crystal	symmetry	method	mean atomic volume [A^3/atom]
Hf₄Zr₂CoBi₂	Amm2	HSE06	21.4
V₂Ti₂O₇	Fd3̄m	PBEsol	9.8
Y₃Rh₂NiIn₃	P6̄2m	PBEsol	20.1
SnSi₄	I4̄m2	r²SCAN	22.7